First-principles data

According to PBEsol, antisite mixing between the sublattices of tetragonal TiAl [P4/mmm, No. 123] (long-range order parameter S = 0.75, with 1 fully ordered and 0 fully disordered) has a typical Al–Al nearest-neighbor distance of 2.79 Å, a typical shortest Al–Ti distance for each Al atom of 2.78 Å and a typical Ti–Ti nearest-neighbor distance of 2.78 Å.

According to PBEsol, antisite mixing between the sublattices of cubic IrAl [Pm-3m, No. 221] (long-range order parameter S = 0.51, with 1 fully ordered and 0 fully disordered) (remark: the lattice partly rebuilt itself on relaxing; a cell changed shape, which a film might not allow; not fully relaxed) has a typical Al–Al nearest-neighbor distance of 2.67 Å, a typical shortest Al–Ir distance for each Al atom of 2.51 Å and a typical Ir–Ir nearest-neighbor distance of 2.72 Å.

According to PBEsol, randomly distributed substitutional Ni on Al sites in cubic NiAl [Pm-3m, No. 221] (11.8 defects per 100 lattice sites, i.e. 24% of the Al sublattice) (remark: a cell changed shape, which a film might not allow) has a typical Al–Al nearest-neighbor distance of 2.75 Å, a typical shortest Al–Ni distance for each Al atom of 2.41 Å and a typical Ni–Ni nearest-neighbor distance of 2.46 Å.

According to PBEsol, randomly located molybdenum vacancy defects (V_Mo) in cubic Mo3Al [Pm-3n, No. 223] (6.2 defects per 100 lattice sites, i.e. 8% of the Mo sublattice) has a typical Al–Al nearest-neighbor distance of 4.10 Å, a typical shortest Al–Mo distance for each Al atom of 2.68 Å and a typical Mo–Mo nearest-neighbor distance of 2.44 Å.

At the PBEsol level, antisite disorder in PdAl [P213] (long-range order parameter 0.75, where 1 is ordered and 0 random) shows a typical Al–Al nearest-neighbor distance of 2.76 Å, a typical shortest Al–Pd distance for each Al atom of 2.50 Å and a typical Pd–Pd nearest-neighbor distance of 2.78 Å.

At the PBEsol level, antisite disorder in Ti3Al [P63/mmc] (long-range order parameter 0.75, where 1 is ordered and 0 random) shows a typical Al–Al nearest-neighbor distance of 2.85 Å, a typical shortest Al–Ti distance for each Al atom of 2.80 Å and a typical Ti–Ti nearest-neighbor distance of 2.80 Å.

At the PBEsol level, randomly located aluminum vacancy defects (V_Al) in cubic RuAl [Pm-3m, No. 221] (6.1 defects per 100 lattice sites, i.e. 12% of the Al sublattice) shows a typical Al–Al nearest-neighbor distance of 2.87 Å, a typical shortest Al–Ru distance for each Al atom of 2.53 Å and a typical Ru–Ru nearest-neighbor distance of 2.82 Å.

At the PBEsol level, randomly distributed substitutional Zr on Al sites in orthorhombic ZrAl [Cmcm, No. 63] (6.2 defects per 100 lattice sites, i.e. 12% of the Al sublattice) shows a typical Al–Al nearest-neighbor distance of 2.64 Å, a typical shortest Al–Zr distance for each Al atom of 2.86 Å and a typical Zr–Zr nearest-neighbor distance of 3.01 Å.

At the PBEsol level, antisite mixing between the sublattices of tetragonal Re2Al [I4/mmm, No. 139] (long-range order parameter S = 0.74, with 1 fully ordered and 0 fully disordered) (remark: a cell changed shape, which a film might not allow) shows a typical Al–Al nearest-neighbor distance of 2.73 Å, a typical shortest Al–Re distance for each Al atom of 2.61 Å and a typical Re–Re nearest-neighbor distance of 2.61 Å.